## Zn2SiO4-V [Imma], Ag substituting for Zn (site 2 of 3), 1 in 8
hybrid DFT (HSE06) results
lattice constant a: 5.854 Å
lattice constant b: 11.61 Å
lattice constant c: 8.358 Å
mean distance from the doped site to its 6 nearest neighbours: 2.234 Å
change in volume per atom: 2.133 %

## WCr4Ga [F-43m], Cd incorporated on the Ga sublattice (Cd_{Ga}), sublattice concentration 1/4
DFT (LDA) results
density of states within about 0.4 eV of the Fermi level: 0.713 states/eV per atom

## Mo2S3 [P21/m]
DFT (PBEsol) results
calculated band gap: 0.00 eV

## Cu2Al2Se2TeS [P1]
DFT (r2SCAN) results
mean electron effective mass: 0.21 m_e

## Y2S2Se [Immm], As substituting for S, 1 in 14
AM05 results
remark: doubtful: it includes the strain energy of another functional's geometry
substitution energy: 3.20 eV

## CaMgYZn [F-43m], (110) surface, 5.2 Å film
DFT (PBEsol) results
surface energy: 0.71 J/m2

## Rb2ZnAsH [P21/m], (100) face, film thickness 13.4 Å
DFT (LDA) results
ionization energy: 2.59 eV

## CaCo2SiP [I4mm], neutral missing Si atom (V_{Si}), cell size N_atoms = 25
DFT (r2SCAN) results
mean outward shift of the defect site's first shell of neighbours: 0.098 Å
largest shift of a host atom: 0.134 Å

## TiNbRu2 [P4/mmm], (110) face, film thickness 10.8 Å
GAM results
remark: doubtful
density of states within about 0.2 eV of the Fermi level: 0.793 states/eV per atom

## NiBi4 [P4/nbm]
hybrid DFT (HSE06) results
remark: doubtful: it includes the strain energy of another functional's geometry
formation energy: 0.05 eV/atom

## Fe5Rh [P-3m1], neutral missing Rh atom (V_{Rh}), 36-atom simulation cell, Fe-rich chemical potentials
DFT (PBEsol) results
formation energy: 2.45 eV

## Co3IrGa4 [Pmmm]
DFT (PBEsol) results
density of states within about 0.4 eV of the Fermi level: 0.534 states/eV per atom
spin polarisation near the Fermi level: 6.51 %
shear modulus (Hill average): 67.84 GPa
Young's modulus (Hill average): 183.6 GPa
highest zone-centre vibration of the computed cell: 280.6 cm⁻¹
largest spin moment on one atom: 0.224 μB

## HfO2, (100) surface slab, ~7 Å thick
DFT (PBEsol) results
calculated smallest direct gap: 3.801 eV

## chalcopyrite CdSnAs2 [I-42d], Ag incorporated on the Sn sublattice (Ag_{Sn}), sublattice concentration 1/8
DFT (PBEsol) results
substitution energy: 1.90 eV

## WGe2 [I4/mmm]
revTPSS results
density of states within about 0.4 eV of the Fermi level: 0.255 states/eV per atom

## ZrVCu2Ga4 [P4mm]
hybrid DFT (HSE06) results
remark: doubtful: the cells may be in different spin or electronic states, so their differences needn't come from the stated change
density of states within about 0.4 eV of the Fermi level: 0.395 states/eV per atom

## Ti6WIr5 [Cmmm], (010) face, film thickness 19.3 Å
hybrid DFT (HSE06) results
remark: doubtful: it includes the strain energy of another functional's geometry
surface energy: 2.06 J/m2

## Ba6ZrO8 [Fm-3m]
B3PW91 results
calculated band gap: 4.47 eV

## rhombohedral double perovskite Ba2BiTaO6, Sn incorporated on the Ta sublattice (Sn_{Ta}), sublattice concentration 1/4
DFT (PBEsol) results
remark: doubtful
net spin moment of the cell: 0.310 μB
largest spin moment on one atom: 0.019 μB

## orthorhombic LaTaO4
DFT (r2SCAN) results
calculated widest gap near the Fermi level: 3.886 eV
calculated gap between filled and empty levels: 3.886 eV

## La4RhO7 [C2/m], neutral La self-interstitial (La_{i}), 36-atom simulation cell, with respect to the elemental phases
hybrid DFT (HSE06) results
remark: doubtful: it includes the strain energy of another functional's geometry
formation energy: -2.88 eV

## Ti6MoCu [I4/mmm], neutral missing Mo atom (V_{Mo}), cell size N_atoms = 32
optPBE-vdW results
density of states within about 0.4 eV of the Fermi level: 1.355 states/eV per atom

## YCo4Sn6 [I-42m]
DFT (r2SCAN) results
elastic constant C33: 215.7 GPa
elastic constant C44: 61.36 GPa
Poisson's ratio (Hill average): 0.286
longitudinal speed of sound in a polycrystal: 4.735 km/s
transverse speed of sound in a polycrystal: 2.594 km/s
elastic Debye temperature: 323.9 K

## LaPdGa [P-62m]
DFT (PBEsol) results
remark: without LO-TO splitting
highest zone-center phonon frequency: 188 cm-1